1. B2 IrLu: r2SCAN meta-GGA solar absorptance of a flat surface 34 %, Q_LSP (−ε′/ε″) at 633 nm 1.10, spectral reflectance at 633 nm 71 %, visible light transmission (VLT) at 10 nm film thickness 46 %, ΔR between polarizations at 633 nm 0 points, ωp,mid/ωp,max (principal values) 1
2. AlPtSr (space group Pnma): r2SCAN meta-GGA solar absorptance of a flat surface 40 %, Q_LSP (−ε′/ε″) at 633 nm 0.26, spectral reflectance at 633 nm 52 %, visible light transmission (VLT) at 10 nm film thickness 32 %, ΔR between polarizations at 633 nm 4 points, average interband ε2 from 800 to 2500 nm 34.8
3. HgTe₃Y₄ (space group Pm-3m): r²SCAN+rVV10 solar absorptance of a flat surface 53 %, Q_LSP (−ε′/ε″) at 800 nm 0.54
4. AuNaSb (space group F-43m): r2SCAN meta-GGA solar absorptance of a flat surface 44 %, Q_LSP (−ε′/ε″) at 633 nm 0.97, spectral reflectance at 633 nm 57 %, visible light transmission (VLT) at 10 nm film thickness 70 %
5. CaIn₄Pd (space group Cmcm): r2SCAN meta-GGA solar absorptance of a flat surface 29 %, Q_LSP (−ε′/ε″) at 532 nm 0.74, spectral reflectance at 532 nm 67 %, visible light transmission (VLT) at 10 nm film thickness 21 %, ΔR between polarizations at 532 nm 7 points
6. Sb₂SnSr (space group P4/mmm): r²SCAN+rVV10 solar absorptance of a flat surface 21 %, Q_LSP (−ε′/ε″) at 633 nm 1.27, spectral reflectance at 633 nm 79 %, visible light transmission (VLT) at 10 nm film thickness 24 %, ΔR between polarizations at 633 nm 6 points
7. Cu3Au-type HfRh₃: r2SCAN meta-GGA solar absorptance of a flat surface 37 %, Q_LSP (−ε′/ε″) at 633 nm 0.70, spectral reflectance at 633 nm 69 %, visible light transmission (VLT) at 10 nm film thickness 34 %, ΔR between polarizations at 633 nm 0 points, ωp,mid/ωp,max (principal values) 1
8. Y3SeI2 (space group R-3m): r²SCAN+rVV10 solar absorptance of a flat surface 42 %, Q_LSP (−ε′/ε″) at 633 nm 0.38, spectral reflectance at 633 nm 59 %, visible light transmission (VLT) at 10 nm film thickness 37 %, ΔR between polarizations at 633 nm 2 points